First-principles data

HSE run on zinc-blende BP (space group #216), nitrogen in an interstitial position, net charge -1 e (remark: from a small supercell, whose images affect the defect strongly; rough, as an atom is too loosely held to be harmonic) finished: N–B stretching force constant for the nearest B atom = 33.2 eV/Å², N–P stretching force constant for the nearest P atom = 39.8 eV/Å², N–P stretching force constant for the 2nd nearest P atom = 0.6 eV/Å², N–B stretching force constant for the 2nd nearest B atom = 2.9 eV/Å²